With r²SCAN+rVV10, we obtain for the reaction Ge-Se + H2O → Ge-OH + H-Se of one molecule with one Ge-Se bond in amorphous GeSe (lowest found in a search over such bonds) (remark: barely checked against measurements; a learned potential made the glass; probably about 0.2 eV too low, to judge by coupled cluster on molecules) a transition-state energy (relative to the free gas and the empty glass) of 0.43 eV.

With r²SCAN on r²SCAN+rVV10 geometries, we obtain for the reaction Ge-S + H2S → Ge-SH + H-S of one molecule with one Ge-S bond in amorphous GeS2 (at one 2.42 Å bond picked for a low product, with the attacked Ge bonded to 2 S, and the leaving S to 2 Ge at an angle of 89° to the bond) (remark: barely checked against measurements; a learned potential made the glass; probably about 0.2 eV too low, to judge by coupled cluster on molecules; leaves out any barrier to the bond's final parting) a transition-state energy (relative to the free gas and the empty glass) of 1.15 eV and an activation barrier (from the molecule's lowest state beside the bond) of 0.45 eV.

Calculations on the etch step (*N)2(*NH)Ge(NH2) + HCl(g) → (*N)2(*NH)GeCl + NH3(g) (HCl replacing NH2; Ge in place of the reacting Si atom) on β-Si3N4(0001) with 6.0 × 10¹⁴ NH2/cm² and 6.0 × 10¹⁴ NH/cm² (1.50 nm² cell) with rev-vdW-DF2//r²SCAN+rVV10 (remark: r2SCAN+rVV10 missed its lab check on barriers; a higher saddle may lie on the way; the saddle covers only a later part of the step) yield a transition-state energy (relative to the separated reactants) of 0.17 eV.

With rev-vdW-DF2 on r²SCAN+rVV10 geometries, we obtain for the reaction Ga-O + CH3OH → Ga-OCH3 + H-O of one molecule with one Ga-O bond in InGaZnO4 glass (lowest found in a search over such bonds) (remark: barely checked against measurements; a learned potential made the glass; probably about 0.2 eV too low, to judge by coupled cluster on molecules; the search is unsure in glasses with a metal; the molecule may have easier ways to react) a transition-state energy (relative to the free gas and the empty glass) of 0.93 eV.

With r²SCAN+rVV10, we obtain for the reaction Ge-Se + HCl → Ge-Cl + H-Se of one molecule with one Ge-Se bond in amorphous GeSe2 (at one 2.35 Å bond picked as typical, with the attacked Ge bonded to 4 Se, and the leaving Se to 2 Ge at an angle of 107° to the bond) (remark: barely checked against measurements; a learned potential made the glass; probably about 0.2 eV too low, to judge by coupled cluster on molecules; the highest of 2 saddles) a transition-state energy (relative to the free gas and the empty glass) of 1.15 eV and an activation barrier (from the molecule's lowest state beside the bond) of 0.84 eV.

With RPBE//r²SCAN+rVV10, we obtain for the etch step (*Si)2SiI2 + I(g) → (*Si)SiI3 + *Si• (I• breaking the Si-Si back bond; once the site has reacted with 1 HI) on Si(100)-(2×1), with one H on each dimer atom (1.18 nm² cell) (remark: r2SCAN+rVV10 missed its lab check on barriers; a barrierless path may exist; a structure isn't fully relaxed; its electronic state is in doubt; semilocal DFT tends to lower or remove radicals' barriers; without the halogen atom's spin-orbit coupling) a transition-state energy (relative to the separated reactants) of 0.14 eV.

With r²SCAN on r²SCAN+rVV10 geometries, we obtain for the reaction Sn-O + NH3 → Sn-NH2 + H-O of one molecule with one Sn-O bond in SnO2 glass (lowest found in a search over such bonds) (remark: barely checked against measurements; a learned potential made the glass; probably about 0.2 eV too low, to judge by coupled cluster on molecules; the search is unsure in glasses with a metal; the attacked bond doesn't fully break) a transition-state energy (relative to the free gas and the empty glass) of 0.34 eV.

Calculations on the reaction Si-O + H2S → Si-SH + H-O of one molecule with one Si-O bond in amorphous Si28B6P4O75 (BPSG, 3 B : 2 P : 14 Si) (mean over 3 typical bonds) with rev-vdW-DF2 on r²SCAN+rVV10 geometries (remark: barely checked against measurements; the glass is a bond-switching model; probably about 0.2 eV too low, to judge by coupled cluster on molecules) yield a transition-state energy (relative to the free gas and the empty glass) of 2.16 eV and an activation barrier (from the molecule's lowest state beside the bond) of 1.86 eV.

Calculations on the reaction As-Se + H2 → As-H + H-Se of one molecule with one As-Se bond in As2Se3 glass (at one 2.42 Å bond picked as typical, with the attacked As bonded to 3 Se, and the leaving Se to 2 As at an angle of 91° to the bond) with r²SCAN on r²SCAN+rVV10 geometries (remark: barely checked against measurements; a learned potential made the glass; probably about 0.2 eV too low, to judge by coupled cluster on molecules; the attacked bond doesn't fully break) yield a transition-state energy (relative to the free gas and the empty glass) of 1.86 eV and an activation barrier (from the molecule's lowest state beside the bond) of 1.70 eV.

With rev-vdW-DF2 on r²SCAN+rVV10 geometries, we obtain for the reaction Si-CH3 + HBr → Si-Br + CH4 of one molecule with one Si-CH3 bond in OSG (SiCOH) with one methyl group per three Si atoms (modeled as Si30C10O55H30) (mean over 3 typical bonds) (remark: barely checked against measurements; the glass is a bond-switching model; probably about 0.2 eV too low, to judge by coupled cluster on molecules) a transition-state energy (relative to the free gas and the empty glass) of 1.73 eV and an activation barrier (from the molecule's lowest state beside the bond) of 1.79 eV.

Calculations on the reaction Si-N + HCl → Si-Cl + H-N of one molecule with one Si-N bond in a-SiCN:H (21 at.% H, Si46N32C26H28) (mean over 2 typical bonds) with r²SCAN on r²SCAN+rVV10 geometries (remark: barely checked against measurements; the glass is a bond-switching model; this glass's gap and easiest reactions may be those of defects; probably about 0.2 eV too low, to judge by coupled cluster on molecules; many such bonds gave no path; the molecule may have easier ways to react; at some sites the attacked bond doesn't fully break) yield a transition-state energy (relative to the free gas and the empty glass) of 1.10 eV and an activation barrier (from the molecule's lowest state beside the bond) of 0.60 eV.

With HSE06-D3(BJ)//r²SCAN+rVV10 with a ωB97M-V cluster correction, we obtain for the etch step (*Ge)SiI3 + H(g) → *Ge• + SiHI3(g) (H• breaking the last Si-Ge back bond, from the Si side) on H/Ge(111) at a coverage of one H on every top-layer Ge atom (1.25 nm² cell) (remark: r2SCAN+rVV10 missed its lab check on barriers; a lower path may exist; any barrier to the etchant's arrival is left out; for an etchant aimed at that atom, though a free one may go elsewhere; its electronic state is in doubt; semilocal DFT tends to lower or remove radicals' barriers) a transition-state energy (relative to the separated reactants) of -0.57 eV and a reverse barrier (from the adsorbed products) of 0.71 eV.

Calculations on the reaction W-O + H2 → W-H + H-O of one molecule with one W-O bond in WO3 glass (at one 1.83 Å bond picked as typical, with the attacked W bonded to 6 O, and the leaving O to 2 W at an angle of 112° to the bond) with r²SCAN+rVV10 (remark: barely checked against measurements; a learned potential made the glass; its cells are open ones, with large voids; probably about 0.2 eV too low, to judge by coupled cluster on molecules; the search is unsure in glasses with a metal; reducing the cations instead may be far more favourable; the attacked bond doesn't fully break) yield a transition-state energy (relative to the free gas and the empty glass) of 1.64 eV and an activation barrier (from the molecule's lowest state beside the bond) of 1.74 eV.

With rev-vdW-DF2 on r²SCAN+rVV10 geometries, we obtain for the reaction Si-H + HBr → Si-Br + H2 of one molecule with one Si-H bond in H12Si108 model of a-Si:H with 10% H (lowest found in a search over such bonds) (remark: barely checked against measurements; a learned potential made the glass; some cells of the glass have a lower form; probably about 0.2 eV too low, to judge by coupled cluster on molecules; the molecule may have easier ways to react; a higher saddle may lie on the way) a transition-state energy (relative to the free gas and the empty glass) of -0.07 eV.

Calculations on the etch step (*C)3CH + NF2(g) → (*C)3C• + NHF2(g) (NF2• taking H) on diamond(111) bearing one H atom on each of its top C atoms (0.88 nm² cell) with HSE06-D3(BJ)//r²SCAN+rVV10 with a CCSD(T) cluster correction (remark: this method missed its lab check on barriers; semilocal DFT tends to lower or remove radicals' barriers) yield a transition-state energy (relative to the separated reactants) of 1.09 eV and a reverse barrier (from the adsorbed products) of 0.25 eV.

With rev-vdW-DF2 on r²SCAN+rVV10 geometries, we obtain for the reaction Nb-O + CH3OH → Nb-OCH3 + H-O of one molecule with one Nb-O bond in Nb2O5 glass (at one 2.15 Å bond picked as typical, with the attacked Nb bonded to 6 O, and the leaving O to 3 Nb at angles of 118° and 131° to the bond) (remark: barely checked against measurements; a learned potential made the glass; other bonds change too; probably about 0.2 eV too low, to judge by coupled cluster on molecules; the search is unsure in glasses with a metal; the attacked bond doesn't fully break) a transition-state energy (relative to the free gas and the empty glass) of 1.93 eV.